First-principles data

## intermetallic W2Mo (space group #63)
MACE-MPA-0 (machine-learned potential) results
mean atomic volume: 16 A^3/atom